rhombohedral CoMg3O6 (space group #148); PET-OMat-S (machine-learned potential); mean atomic volume 10.5 A^3/atom
Sr4Li3AgTe4F4 (space group I-42m), -1% uniaxial strain along [110]; MACE-MPA-0 (machine-learned potential); mean atomic volume 22.6 A^3/atom
monoclinic TiPbAs2O8 (space group #12), (010) in-plane biaxial strain of +3%; PBEsol; mean atomic volume 14.6 A^3/atom
rhombohedral TlKI2 (space group #166), under 8 GPa pressure; HSE06; mean atomic volume 33.2 A^3/atom
trigonal Ga2In2N3As (space group #156), under uniaxial strain of +0.8% in the [0001] direction; PBEsol; mean atomic volume 16.0 A^3/atom
tetragonal Sn2CuV (space group #123); optB88-vdW (remark: not the ground state; doubtful); mean atomic volume 18.4 A^3/atom
monoclinic C12H32N2Se9 (space group #5); rVV10; mean atomic volume 12.8 A^3/atom
tetragonal Al8Ru5CoPt2 (space group #139), (100) in-plane biaxial strain of +2%; CHGNet 0.3.0 (machine-learned potential); mean atomic volume 13.8 A^3/atom
trigonal Ge2Sb2Te5; rev-vdW-DF2; mean atomic volume 30.4 A^3/atom
tetragonal In2Ni3AgZr2 (space group #115); PET-OMat-S (machine-learned potential); mean atomic volume 16.7 A^3/atom
trigonal Hg3Cd3Se5Te (space group #156); r²SCAN; mean atomic volume 30.3 A^3/atom
trigonal Sn2In3Ni4Sb (space group #156), (0001) in-plane biaxial strain of -2.4%; PBEsol; mean atomic volume 17.9 A^3/atom